rev-vdW-DF2 predicts that the reaction Sc(Cp)* → Sc* + (Cp)* on Al/Sc-terminated Al3Sc(111) (remark: a much lower path may exist; DFT didn't follow the whole path) has a r(Sc···C) of the scissile bond in the transition structure of 4.45 Å, a TS imaginary mode frequency with a frozen slab (absolute value) of 52 1/cm, a q_ads(TS), net Bader charge of 0.15 e and a ZPE correction to E_a,fwd of -0.02 eV.